Simulation summary

r2SCAN+rVV10 gives a ZnTe (111)B/CaCd<sub>2</sub>As<sub>2</sub> (0001) stack a work of separation W<sub>sep</sub> of 0.888 J m-2, a smallest cross-interface atomic separation of 2.35 angstrom and an interface dipole of 0.494 eV.
r2SCAN+rVV10 gives a bilayer with MgAl<sub>2</sub>S<sub>4</sub> on top of MoSTe an interlayer binding energy of 14.7 meV Å⁻², an interlayer separation of 3.76 angstrom and an interface dipole of -0.0525 eV.
r2SCAN+rVV10 with HSE06 band edges gives the GaSb (110)/tetragonal ZrO<sub>2</sub> (100) heterojunction a valence-band offset (GaSb minus ZrO<sub>2</sub>) of 3.88 eV and a conduction-band offset (GaSb minus ZrO<sub>2</sub>) of -1.20 eV.
r2SCAN+rVV10 predicts that a NaAlF<sub>4</sub> (010)/InTaO<sub>4</sub> (110) stack has a work of separation W<sub>sep</sub> of 1.17 J m-2, a smallest cross-interface atomic separation of 2.26 angstrom and an interface dipole of -1.11 eV.